Formula & Case & Functional & Remark & Result \\
\hline
WO2Cl2 + HCOOH → WO(HCOO)(OH)Cl2 (addition, gas phase) & - & CCSD(T)//ωB97X-D3(BJ) & not checked against measurements; part of the path wasn't followed, so the barrier may be higher; its basis overbinds saddles with such heavy atoms, so the barrier is probably too low & enthalpy change at 298 K from the separated reactants to the singlet activated complex of step 1 of 2 -23.7 kJ/mol \\
vapor-phase conversion of WOF4 and BCl3 into WOClF3 and BCl2F by exchange of ligands & - & r2SCAN-D4//ωB97X-D3(BJ) & not checked against measurements & enthalpy change at 298 K from the separated reactants to the singlet activated complex of step 2 of 2 15.2 kJ/mol \\
gas-phase silylation reaction PtCl2(CO)2 + SiHCl3 → Pt(SiCl3)Cl(CO)2 + HCl & - & ωB97M-V//ωB97X-D3(BJ) & not checked against measurements; a lower saddle may exist & enthalpy change at 298 K from the separated reactants to the singlet activated complex of step 1 of 2 121.6 kJ/mol \\
gas-phase oxidative addition Rh(EtCp) + PH3 → RhH(EtCp)(PH2) & - & PW6B95-D3(BJ)//ωB97X-D3(BJ) & the same calculation in ωB97M-V missed its lab check on activation energies & TS enthalpy at 298 K vs. separated reactants (triplet path, step 2 of 2) -113.6 kJ/mol \\
vapor-phase conversion of WO2Cl2 and In(CH3)3 into WO2(CH3)Cl and In(CH3)2Cl by exchange of ligands & - & r2SCAN-D4//ωB97X-D3(BJ) & not checked against measurements; DFT didn't confirm the whole path; a lower saddle may exist; part of the path wasn't followed, so the barrier may be higher & enthalpy change from the separated reactants to the singlet activated complex at 298 K -17.1 kJ/mol \\
the gas-phase protolysis Pt(CH3)2(cod) + PH3 → Pt(CH3)(PH2)(cod) + CH4 & cod: 1,5-cyclooctadiene & PBE0-D3(BJ)//ωB97X-D3(BJ) & the same calculation in ωB97M-V missed its lab check on activation energies & enthalpy change at 298 K from the separated reactants to the singlet activated complex of step 2 of 2 90.6 kJ/mol \\
the gas-phase ligand exchange Co(Me-amd)2 + Al(CH3)3 → Co(Me-amd)(CH3) + Al(Me-amd)(CH3)2 & Me-amd: N,N'-dimethylacetamidinate & ωB97M-V//ωB97X-D3(BJ) & not checked against measurements & enthalpy of TS 1 of 2 at 298 K relative to the separated reactants, quartet surface -103.5 kJ/mol \\
gas-phase ligand exchange Rh(MeCp)(chd) + AlCl3 → Rh(chd)Cl + Al(MeCp)Cl2 & chd: 1,3-cyclohexadiene & PW6B95-D3(BJ)//ωB97X-D3(BJ) & not checked against measurements; one step's saddle wasn't found in DFT & enthalpy change at 298 K from the separated reactants to the singlet activated complex of step 1 of 2 -22.6 kJ/mol \\
gas-phase reaction Hf(N(CH3)2)3Cp + Si(NH2)4 → Hf(N(CH3)2)2(NH2)Cp + Si(NH2)3(N(CH3)2) & second reactant: a molecular model of an amino group; surface modeled: silicon nitride & PW6B95-D3(BJ)//ωB97X-D3(BJ) & not checked against measurements; DFT didn't confirm the whole path & enthalpy change at 298 K from the separated reactants to the singlet activated complex of step 1 of 2 -14.8 kJ/mol \\
vapor-phase conversion of TaF5 and In(CH3)3 into Ta(CH3)F4 and In(CH3)2F by exchange of ligands & - & ωB97M-V//ωB97X-D3(BJ) & not checked against measurements & enthalpy change at 298 K from the separated reactants to the singlet activated complex of step 2 of 2 -61.4 kJ/mol \\
gas-phase ligand exchange Rh(hfac)(CO)2 + Si2H6 → RhH(CO)2 + CF3C(O)CHC(CF3)OSiH2SiH3 & hfac: hexafluoroacetylacetonate & PW6B95-D3(BJ)//ωB97X-D3(BJ) & not checked against measurements & enthalpy change at 298 K from the separated reactants to the singlet activated complex of step 1 of 2 54.4 kJ/mol \\
vapor-phase conversion of ReF6 and BCl3 into ReClF5 and BCl2F by exchange of ligands & - & r2SCAN-D4//ωB97X-D3(BJ) & not checked against measurements; strong spin-orbit coupling is left out & transition-state enthalpy at 298 K relative to the separated reactants, doublet path, step 2 of 2 47.3 kJ/mol \\